compound	symmetry	functional	remark	highest Γ-point phonon frequency [cm^-1]
trigonal MoSiC2	P3m1, #156	PET-OMat-S (machine-learned potential)	without LO-TO splitting	783